DFT results

## trigonal SrCaZn2Si2(11-20) surface [#164], 8.4 Å film
r2SCAN results
calculated Eg (direct): 0.663 eV

## trigonal BaMgBiH(11-20) surface [#156], 12.0 Å film
SCAN results
calculated Eg (direct): 1.409 eV

## tetragonal GaAl4N5(100) surface [#82], 10.4 Å film
LDA results
calculated Eg (direct): 0.872 eV

## monoclinic CaYO2Cl [#12]
HISS results
calculated Eg (direct): 6.292 eV

## Mg2Cd2ZnS5 [Imm2]
HSE06 results
calculated Eg (direct): 3.059 eV

## rhombohedral RbLaSe2(11-20) surface [#166], 13.2 Å film
HSE06 results
calculated Eg (direct): 2.831 eV

## trigonal CsRbPtC2 [#156]
HSE06 results
calculated Eg (direct): 1.936 eV

## tetragonal SrH4N2 [#141]
r2SCAN results
calculated Eg (direct): 2.934 eV

## tetragonal Fr2AgAuCl6(100) surface [#139], 10.9 Å film
HSE06 results
calculated Eg (direct): 2.281 eV

## rhombohedral uranyl fluoride [#166]
SOGGA results
calculated Eg (direct): 2.321 eV

## orthorhombic CuPS(010) surface [#62], 3.5 Å film
HSE03 results
calculated Eg (direct): 1.773 eV

## rhombohedral HgZnO2 [#166]
r²SCAN+D3(BJ) results
calculated Eg (direct): 1.108 eV